{"formula": "Cu2In2Te3S", "sg": "C2, No. 5", "case": "(001) facet, a half-occupied layer of Te termination above Cu, from the bulk band edges", "xc": "r2SCAN+rVV10", "electron affinity [eV]": 4.62}
{"formula": "AlSiSe3", "sg": "P-31m, No. 162", "case": "self-trapped electron polaron", "xc": "r2SCAN+rVV10", "remark": "no self-trapped carrier was found", "self-trapping energy [eV]": 0.00}
{"formula": "Mg2SiSe4", "sg": "Pnma", "case": "Se vacancy, site 8d at 0.17 0.52 0.25, in the growth that favours it most", "xc": "r2SCAN with HSE06 band edges", "remark": "further charges may be stable", "charge-state +2 formation energy (EF at the VB maximum) [eV]": -0.12, "charge-state +1 formation energy (EF at the VB maximum) [eV]": 0.82, "charge-state 0 formation energy (EF at the VB maximum) [eV]": 2.02}
{"formula": "ordered Sc2Te2.5Se0.5", "sg": "C2/m, No. 12", "case": "(100) facet, ScTe2 termination above Sc2TeSe", "xc": "r2SCAN+rVV10", "surface energy γ [J m-2]": 0.40}
{"formula": "Ba2Pt3O8", "sg": "C2/m, No. 12", "case": "(110) facet, O termination above O and Ba, from the bulk band edges", "xc": "HSE06 hybrid DFT", "electron affinity [eV]": 1.74}
{"formula": "zinc-blende GaAs", "case": "Br_i migration, -1 charge state", "xc": "CCSD(T) embedded in RPA+", "remark": "not checked against measurements", "migration energy Em for 3D transport [eV]": 0.81}
{"formula": "UFeSi", "sg": "Pnma", "xc": "r2SCAN meta-GGA", "total DOS at the Fermi energy calculated with SOC [per eV per atom]": 0.92}
{"formula": "CuAu-ordered Ga0.5Al0.5As", "case": "Ga_Al, defect formation energy minimized over growth conditions", "xc": "r2SCAN with HSE06 band edges", "defect formation enthalpy with the Fermi energy at midgap [eV]": -0.01}
{"formula": "Sn2P2S6", "sg": "Pc, No. 7", "case": "(010) facet, a half-occupied layer of S termination above a half-occupied layer of S and SnP, from the bulk band edges", "xc": "HSE06 hybrid DFT", "electron affinity [eV]": 3.57}
{"formula": "SrZr4(AsO4)6", "sg": "R-3, No. 148", "case": "N_O, 18f (0.01, 0.18, 0.09)", "xc": "r2SCAN with HSE06 band edges", "zero-phonon transition energy for electron capture by the q = 0 defect [eV]": 3.61, "structural relaxation energy after a defect of charge 0 captures an electron [eV]": 1.46, "avg. phonon energy (e⁻ capture at q = 0) [meV]": 63, "lower bound on the Huang–Rhys factor S for electron capture in charge state 0": 23.0, "classical nonradiative multiphonon (NMP) barrier for electron capture in charge state 0 [eV]": 0.79, "luminescence band maximum for radiative capture of an electron by the defect with charge 0 [eV]": 2.15}
{"formula": "IOF3", "sg": "P2_12_12_1, No. 19", "case": "(001) facet, F termination above F and I", "xc": "r2SCAN+rVV10", "displacement of surface fluorine atoms away from the middle of the slab [Å]": 0.01}
{"formula": "Ta2MoS6", "sg": "Cm, No. 8", "xc": "r2SCAN+rVV10", "magnitude of ms(Mo) with SOC [μB]": 0.32}